Simulation summary

[binary-encounter-Bethe (BEB) theory on Hartree-Fock orbitals with an ωB97M-V threshold] gaseous Zr(NMe2), name: (dimethylamido)zirconium (remark: not checked against measurements; Hartree-Fock's electronic state may differ from DFT's; a ground state's spin is unsure): 50 eV total electron ionisation (EI) cross-section = 13.7 Å², 70 eV total electron ionisation (EI) cross-section = 13.8 Å², 100 eV total electron ionisation (EI) cross-section = 13.0 Å², 200 eV total electron ionisation (EI) cross-section = 9.99 Å², 500 eV total electron ionisation (EI) cross-section = 5.75 Å², 1000 eV total electron ionisation (EI) cross-section = 3.46 Å²
[binary-encounter-Bethe (BEB) theory on Hartree-Fock orbitals with an ωB97M-V threshold] gaseous MoCpH(CO)2, name: dicarbonyl(cyclopentadienyl)hydridomolybdenum (remark: not checked against measurements; Hartree-Fock's electronic state may differ from DFT's; a ground state's spin is unsure): 50 eV total electron ionisation (EI) cross-section = 20.0 Å², 70 eV total electron ionisation (EI) cross-section = 21.4 Å², 100 eV total electron ionisation (EI) cross-section = 21.1 Å², 200 eV total electron ionisation (EI) cross-section = 17.1 Å², 500 eV total electron ionisation (EI) cross-section = 10.3 Å², 1000 eV total electron ionisation (EI) cross-section = 6.27 Å²
[binary-encounter-Bethe (BEB) theory on Hartree-Fock orbitals with an ωB97M-V threshold] gaseous Zr(OtBu)3, name: tris(tert-butoxo)zirconium (remark: not checked against measurements; Hartree-Fock's electronic state may differ from DFT's): 50 eV total electron ionisation (EI) cross-section = 36.8 Å², 70 eV total electron ionisation (EI) cross-section = 39.7 Å², 100 eV total electron ionisation (EI) cross-section = 39.2 Å², 200 eV total electron ionisation (EI) cross-section = 31.6 Å², 500 eV total electron ionisation (EI) cross-section = 18.8 Å², 1000 eV total electron ionisation (EI) cross-section = 11.5 Å²
[binary-encounter-Bethe (BEB) theory on Hartree-Fock orbitals with an ωB97M-V threshold] gaseous SiH2(NsBu2), name: (di-sec-butylamido)dihydridosilicon (remark: not checked against measurements): 50 eV total electron ionisation (EI) cross-section = 25.2 Å², 70 eV total electron ionisation (EI) cross-section = 26.8 Å², 100 eV total electron ionisation (EI) cross-section = 26.0 Å², 200 eV total electron ionisation (EI) cross-section = 20.5 Å², 500 eV total electron ionisation (EI) cross-section = 11.9 Å², 1000 eV total electron ionisation (EI) cross-section = 7.19 Å²
[binary-encounter-Bethe (BEB) theory on Hartree-Fock orbitals with an ωB97M-V threshold] gaseous HfMe3, name: trimethylhafnium (remark: not checked against measurements; Hartree-Fock's electronic state may differ from DFT's): 50 eV total electron ionisation (EI) cross-section = 14.0 Å², 70 eV total electron ionisation (EI) cross-section = 14.4 Å², 100 eV total electron ionisation (EI) cross-section = 13.8 Å², 200 eV total electron ionisation (EI) cross-section = 10.6 Å², 500 eV total electron ionisation (EI) cross-section = 6.12 Å², 1000 eV total electron ionisation (EI) cross-section = 3.68 Å²
[binary-encounter-Bethe (BEB) theory on Hartree-Fock orbitals with an ωB97M-V threshold] gaseous Rh(C5Me5), name: (pentamethylcyclopentadienyl)rhodium (remark: not checked against measurements; Hartree-Fock's electronic state may differ from DFT's): 50 eV total electron ionisation (EI) cross-section = 29.8 Å², 70 eV total electron ionisation (EI) cross-section = 31.3 Å², 100 eV total electron ionisation (EI) cross-section = 30.4 Å², 200 eV total electron ionisation (EI) cross-section = 24.1 Å², 500 eV total electron ionisation (EI) cross-section = 14.2 Å², 1000 eV total electron ionisation (EI) cross-section = 8.59 Å²
[binary-encounter-Bethe (BEB) theory on Hartree-Fock orbitals with an ωB97M-V threshold] gaseous HtBu-amd, name: N,N'-di-tert-butylacetamidine (remark: not checked against measurements): 50 eV total electron ionisation (EI) cross-section = 27.8 Å², 70 eV total electron ionisation (EI) cross-section = 29.8 Å², 100 eV total electron ionisation (EI) cross-section = 29.2 Å², 200 eV total electron ionisation (EI) cross-section = 23.3 Å², 500 eV total electron ionisation (EI) cross-section = 13.7 Å², 1000 eV total electron ionisation (EI) cross-section = 8.31 Å²
[binary-encounter-Bethe (BEB) theory on Hartree-Fock orbitals with an ωB97M-V threshold] gaseous ZrHF, name: fluorohydridozirconium (remark: not checked against measurements; Hartree-Fock's electronic state may differ from DFT's): 50 eV total electron ionisation (EI) cross-section = 6.30 Å², 70 eV total electron ionisation (EI) cross-section = 6.48 Å², 100 eV total electron ionisation (EI) cross-section = 6.25 Å², 200 eV total electron ionisation (EI) cross-section = 5.00 Å², 500 eV total electron ionisation (EI) cross-section = 3.00 Å², 1000 eV total electron ionisation (EI) cross-section = 1.84 Å²
[binary-encounter-Bethe (BEB) theory on Hartree-Fock orbitals with an ωB97M-V threshold] gaseous Ni(CO), name: carbonylnickel (remark: not checked against measurements; its ionization threshold is unsure; Hartree-Fock's electronic state may differ from DFT's): 50 eV total electron ionisation (EI) cross-section = 5.60 Å², 70 eV total electron ionisation (EI) cross-section = 6.32 Å², 100 eV total electron ionisation (EI) cross-section = 6.66 Å², 200 eV total electron ionisation (EI) cross-section = 6.20 Å², 500 eV total electron ionisation (EI) cross-section = 4.30 Å², 1000 eV total electron ionisation (EI) cross-section = 2.82 Å²
[binary-encounter-Bethe (BEB) theory on Hartree-Fock orbitals with an ωB97M-V threshold] gaseous W(OH)2, name: dihydroxotungsten (remark: not checked against measurements; Hartree-Fock's electronic state may differ from DFT's; a ground state's spin is unsure): 50 eV total electron ionisation (EI) cross-section = 8.42 Å², 70 eV total electron ionisation (EI) cross-section = 8.85 Å², 100 eV total electron ionisation (EI) cross-section = 8.68 Å², 200 eV total electron ionisation (EI) cross-section = 7.07 Å², 500 eV total electron ionisation (EI) cross-section = 4.28 Å², 1000 eV total electron ionisation (EI) cross-section = 2.63 Å²
[binary-encounter-Bethe (BEB) theory on Hartree-Fock orbitals with an ωB97M-V threshold] gaseous AlMe, name: methylaluminium (remark: not checked against measurements): 50 eV total electron ionisation (EI) cross-section = 7.21 Å², 70 eV total electron ionisation (EI) cross-section = 7.06 Å², 100 eV total electron ionisation (EI) cross-section = 6.45 Å², 200 eV total electron ionisation (EI) cross-section = 4.69 Å², 500 eV total electron ionisation (EI) cross-section = 2.58 Å², 1000 eV total electron ionisation (EI) cross-section = 1.52 Å²
[binary-encounter-Bethe (BEB) theory on Hartree-Fock orbitals with an ωB97M-V threshold] gaseous Co(OAc), name: (acetato)cobalt (remark: not checked against measurements; Hartree-Fock's electronic state may differ from DFT's): 50 eV total electron ionisation (EI) cross-section = 8.57 Å², 70 eV total electron ionisation (EI) cross-section = 9.43 Å², 100 eV total electron ionisation (EI) cross-section = 9.58 Å², 200 eV total electron ionisation (EI) cross-section = 8.29 Å², 500 eV total electron ionisation (EI) cross-section = 5.31 Å², 1000 eV total electron ionisation (EI) cross-section = 3.36 Å²
[binary-encounter-Bethe (BEB) theory on Hartree-Fock orbitals with an ωB97M-V threshold] gaseous BCl2(NH3), name: amminedichloroboron (remark: not checked against measurements): 50 eV total electron ionisation (EI) cross-section = 11.3 Å², 70 eV total electron ionisation (EI) cross-section = 11.8 Å², 100 eV total electron ionisation (EI) cross-section = 11.2 Å², 200 eV total electron ionisation (EI) cross-section = 8.68 Å², 500 eV total electron ionisation (EI) cross-section = 4.98 Å², 1000 eV total electron ionisation (EI) cross-section = 2.99 Å²
[binary-encounter-Bethe (BEB) theory on Hartree-Fock orbitals with an ωB97M-V threshold] gaseous V(NH2)4, name: tetraamidovanadium (remark: not checked against measurements; its ionization threshold is unsure; Hartree-Fock's electronic state may differ from DFT's): 50 eV total electron ionisation (EI) cross-section = 13.3 Å², 70 eV total electron ionisation (EI) cross-section = 14.2 Å², 100 eV total electron ionisation (EI) cross-section = 14.0 Å², 200 eV total electron ionisation (EI) cross-section = 11.5 Å², 500 eV total electron ionisation (EI) cross-section = 6.89 Å², 1000 eV total electron ionisation (EI) cross-section = 4.22 Å²
[binary-encounter-Bethe (BEB) theory on Hartree-Fock orbitals with an ωB97M-V threshold] gaseous Al(tBu)2, name: bis(tert-butyl)aluminium (remark: not checked against measurements): 50 eV total electron ionisation (EI) cross-section = 24.0 Å², 70 eV total electron ionisation (EI) cross-section = 25.1 Å², 100 eV total electron ionisation (EI) cross-section = 24.1 Å², 200 eV total electron ionisation (EI) cross-section = 18.7 Å², 500 eV total electron ionisation (EI) cross-section = 10.8 Å², 1000 eV total electron ionisation (EI) cross-section = 6.50 Å²
[binary-encounter-Bethe (BEB) theory on Hartree-Fock orbitals with an ωB97M-V threshold] gaseous Mo(EtCp)2H2, name: bis(ethylcyclopentadienyl)dihydridomolybdenum (remark: not checked against measurements; Hartree-Fock's electronic state may differ from DFT's): 50 eV total electron ionisation (EI) cross-section = 37.0 Å², 70 eV total electron ionisation (EI) cross-section = 38.9 Å², 100 eV total electron ionisation (EI) cross-section = 37.7 Å², 200 eV total electron ionisation (EI) cross-section = 29.7 Å², 500 eV total electron ionisation (EI) cross-section = 17.3 Å², 1000 eV total electron ionisation (EI) cross-section = 10.5 Å²
[binary-encounter-Bethe (BEB) theory on Hartree-Fock orbitals with an ωB97M-V threshold] gaseous AlH(SiMe3), name: hydrido(trimethylsilyl)aluminium (remark: not checked against measurements): 50 eV total electron ionisation (EI) cross-section = 16.2 Å², 70 eV total electron ionisation (EI) cross-section = 16.4 Å², 100 eV total electron ionisation (EI) cross-section = 15.4 Å², 200 eV total electron ionisation (EI) cross-section = 11.6 Å², 500 eV total electron ionisation (EI) cross-section = 6.50 Å², 1000 eV total electron ionisation (EI) cross-section = 3.87 Å²
[binary-encounter-Bethe (BEB) theory on Hartree-Fock orbitals with an ωB97M-V threshold] gaseous Ir(MeCp)(C2H4), name: (ethylene)(methylcyclopentadienyl)iridium (remark: not checked against measurements; Hartree-Fock's electronic state may differ from DFT's): 50 eV total electron ionisation (EI) cross-section = 23.9 Å², 70 eV total electron ionisation (EI) cross-section = 25.1 Å², 100 eV total electron ionisation (EI) cross-section = 24.4 Å², 200 eV total electron ionisation (EI) cross-section = 19.4 Å², 500 eV total electron ionisation (EI) cross-section = 11.4 Å², 1000 eV total electron ionisation (EI) cross-section = 6.89 Å²
[binary-encounter-Bethe (BEB) theory on Hartree-Fock orbitals with an ωB97M-V threshold] gaseous SiF(NMe2)2, name: bis(dimethylamido)fluorosilicon (remark: not checked against measurements): 50 eV total electron ionisation (EI) cross-section = 17.0 Å², 70 eV total electron ionisation (EI) cross-section = 18.4 Å², 100 eV total electron ionisation (EI) cross-section = 18.2 Å², 200 eV total electron ionisation (EI) cross-section = 14.8 Å², 500 eV total electron ionisation (EI) cross-section = 8.82 Å², 1000 eV total electron ionisation (EI) cross-section = 5.38 Å²
[binary-encounter-Bethe (BEB) theory on Hartree-Fock orbitals with an ωB97M-V threshold] gaseous In(allyl)3, name: tris(allyl)indium (remark: not checked against measurements): 50 eV total electron ionisation (EI) cross-section = 25.4 Å², 70 eV total electron ionisation (EI) cross-section = 26.8 Å², 100 eV total electron ionisation (EI) cross-section = 26.0 Å², 200 eV total electron ionisation (EI) cross-section = 20.6 Å², 500 eV total electron ionisation (EI) cross-section = 12.1 Å², 1000 eV total electron ionisation (EI) cross-section = 7.40 Å²
[binary-encounter-Bethe (BEB) theory on Hartree-Fock orbitals with an ωB97M-V threshold] gaseous Zn(Me-amd), name: (N,N'-dimethylacetamidinato)zinc (remark: not checked against measurements): 50 eV total electron ionisation (EI) cross-section = 15.8 Å², 70 eV total electron ionisation (EI) cross-section = 16.9 Å², 100 eV total electron ionisation (EI) cross-section = 16.6 Å², 200 eV total electron ionisation (EI) cross-section = 13.6 Å², 500 eV total electron ionisation (EI) cross-section = 8.32 Å², 1000 eV total electron ionisation (EI) cross-section = 5.18 Å²
[binary-encounter-Bethe (BEB) theory on Hartree-Fock orbitals with an ωB97M-V threshold] gaseous As(vinyl)2, name: divinylarsenic (remark: not checked against measurements): 50 eV total electron ionisation (EI) cross-section = 13.0 Å², 70 eV total electron ionisation (EI) cross-section = 13.5 Å², 100 eV total electron ionisation (EI) cross-section = 12.8 Å², 200 eV total electron ionisation (EI) cross-section = 9.85 Å², 500 eV total electron ionisation (EI) cross-section = 5.64 Å², 1000 eV total electron ionisation (EI) cross-section = 3.39 Å²
[binary-encounter-Bethe (BEB) theory on Hartree-Fock orbitals with an ωB97M-V threshold] gaseous GaMe2(NEtMe), name: (ethylmethylamido)dimethylgallium (remark: not checked against measurements): 50 eV total electron ionisation (EI) cross-section = 18.2 Å², 70 eV total electron ionisation (EI) cross-section = 19.4 Å², 100 eV total electron ionisation (EI) cross-section = 18.9 Å², 200 eV total electron ionisation (EI) cross-section = 15.2 Å², 500 eV total electron ionisation (EI) cross-section = 9.09 Å², 1000 eV total electron ionisation (EI) cross-section = 5.59 Å²
[binary-encounter-Bethe (BEB) theory on Hartree-Fock orbitals with an ωB97M-V threshold] gaseous Rh(allyl), name: (allyl)rhodium (remark: not checked against measurements; Hartree-Fock's electronic state may differ from DFT's): 50 eV total electron ionisation (EI) cross-section = 14.3 Å², 70 eV total electron ionisation (EI) cross-section = 14.9 Å², 100 eV total electron ionisation (EI) cross-section = 14.5 Å², 200 eV total electron ionisation (EI) cross-section = 11.6 Å², 500 eV total electron ionisation (EI) cross-section = 6.88 Å², 1000 eV total electron ionisation (EI) cross-section = 4.19 Å²